Ag (metallic silver) (Fm-3m, #225), Cu dissolved | r2SCAN meta-GGA (remark: this method missed its lab check on differences between solutes) | equilibrium activation energy for diffusion by the vacancy mechanism, relative to its most stable site 1.44 eV
amorphous In-Ga-Zn oxide (In:Ga:Zn = 2:3:1), Ga atom (with a share of the trapped electrons; neighbours O at 1.85, 1.94 and 2.00 Å; nearest metal Ga at 2.47 Å; 0.93 Å from the defect) at an O vacancy (charge 0; the missing O was bonded to 2 Ga and 1 Zn; nearest metals Ga at 0.9 Å, Ga at 2.0 Å, Zn at 2.2 Å, Zn at 2.9 Å and Ga at 3.2 Å) | r2SCAN meta-GGA (remark: not checked against measurements; a learned potential made the glass; includes a lasting rearrangement of the glass; with the core hole its sign may differ) | Ga 1s binding energy shift without final-state effects, relative to the Ga average in the defect-free film 0.31 eV | defect-induced initial-state shift in the Ga 1s binding energy of the same atom 0.27 eV